Computed values

Experiment gives KI (Fm-3m) a shear modulus of 6.21 GPa and a Young's modulus of 14 GPa. Experiment gives KI (rock salt, Fm-3m) a Poisson's ratio of 0.289 (single crystal, 295 K, Hill average of single-crystal constants, ultrasonic pulse). PET-OMAD-S (machine-learned potential) gives CsCl-type potassium iodide a G<sub>VRH</sub> of 6.65 GPa, a Young's modulus (Voigt–Reuss–Hill average) of 17.22 GPa, an elastic tensor component C<sub>11</sub> of 33.13 GPa, an elastic tensor component C<sub>12</sub> of 4.44 GPa, an elastic tensor component C<sub>44</sub> of 3.74 GPa and a Poisson's ratio (Voigt–Reuss–Hill average) of 0.295.